DFT results

| formula | symmetry | case | theory | remark | result |
|---|---|---|---|---|---|
| WMoTe4 | Pmn21 | sheet, 4 layers | PBE+D3(BJ) | - | DOS at EF 0.226 states/eV per atom |
| PtRu2GaAl2 | Cmmm | (100) surface, 10.6 Å film | GGA-PBEsol | - | DOS at EF 0.433 states/eV per atom |
| TiSnSe4 | P2/m | 2D sheet, thickness of 4 layers | GGA-PBE | - | DOS at EF 0.285 states/eV per atom |
| Ni2GeSi(001) surface | P2_1/m | 17.3 Å slab | GGA-PBE | - | DOS at EF 0.339 states/eV per atom |
| ZrTiSe4 | P2/m | - | PBE+D2 | - | DOS at EF 0.209 states/eV per atom |
| YInN2(110) surface | P4/mmm | 9.5 Å slab | GGA-PBEsol | doubtful: the k-mesh, or the interpolation on it, may be too coarse | DOS at EF 0.047 states/eV per atom |
| ScSbSTe2 | R3m | 2D sheet, thickness of 2 layers | LDA (VWN) | - | DOS at EF 0.200 states/eV per atom |
| PtNiGeSi | Pmn2_1 | - | GGA-PBE | - | DOS at EF 0.308 states/eV per atom |
| WVS4 | Pmmn | sheet, 1 layer | r²SCAN | - | DOS at EF 0.430 states/eV per atom |
| WC-type MoN | P-6m2 | - | GGA-PBE | - | DOS at EF 0.524 states/eV per atom; average Fermi velocity 6.539 10⁵ m/s |
| TaS2 | R-3m | - | rSCAN | - | DOS at EF 0.460 states/eV per atom; average Fermi velocity 6.397 10⁵ m/s |
| TaSe2 | P6_3/mmc | 2D sheet, thickness of 5 layers | DFT-LDA | - | DOS at EF 0.903 states/eV per atom |